DFT results

amorphous InGaZnO4 with a low mass density of 4.75 g cm⁻³, O atom (bonded to 2 In and 1 Ga; 3.99 Å from the defect) at an O vacancy (charge +2; the missing O was bonded to 1 In, 1 Ga and 1 Zn; nearest metals Zn at 2.0 Å, In at 2.3 Å, Ga at 2.9 Å, Zn at 3.2 Å and Ga at 3.3 Å); DFT (r2SCAN) (remark: such values missed their lab check; a learned potential made the glass); oxygen-17 quadrupolar coupling C_Q 4.49 MHz; asymmetry parameter η of the electric field gradient tensor 0.43